Simulation summary

| crystal | space group | case | theory | remark | result |
|---|---|---|---|---|---|
| V$_2$RuPt | Pmmm | 1 + 1 superlattice | PBEsol | - | formation energy -0.35 eV/atom |
| CoNiGa2 | P4/mmm | 2 + 2 superlattice | CHGNet 0.3.0 (machine-learned potential) | - | volume 12.2 Å³/atom |
| AgCuAuI2Br2 | P-4 | 2 + 2 superlattice | PBEsol | - | density of states within about 0.4 eV of the Fermi level 0.717 states/eV per atom |
| Pd$_5$Ru | Cmmm | - | PBEsol | - | density of states within about 0.4 eV of the Fermi level 1.526 states/eV per atom |
| ZrSeHI | - | nanosheet, two layers, turned 180°, Se over H | HLE17 | doubtful | ionization potential 4.49 eV |
| Ag$_8$InSbBi$_2$ | P$\bar{4}$m2 | 2 + 2 superlattice | r²SCAN | - | formation energy 0.10 eV/atom |
| tetragonal SiS2 | I-42d | - | optB88-vdW | - | shear modulus (Hill average) 22.18 GPa; Young's modulus (Hill average) 54.52 GPa; elastic constant C11 60.80 GPa; elastic constant C12 1.88 GPa; elastic constant C13 35.98 GPa; elastic constant C33 61.57 GPa |
| ThSi2-type YSi$_2$ | I4$_1$/amd | - | HSE06 | - | formation energy -0.57 eV/atom |
| Hf$_3$Zr$_3$Ge$_2$N | P31m | 1 + 1 superlattice | PET-MAD-S 1.6 (machine-learned potential) | - | bulk modulus 106 GPa |
| V2Ni3Pd3 | Pmmm | 1 + 1 superlattice | r²SCAN | - | formation energy -0.20 eV/atom |
| Hf$_4$GaGe | P4/mbm | 2 + 2 superlattice | PBEsol | doubtful | density of states within about 0.4 eV of the Fermi level 0.747 states/eV per atom |
| ordered Mg$_{0.5}$Zn$_{0.5}$S | P3m1 | 3 + 3 superlattice | HSE06 | - | electron effective mass 0.23 m_e |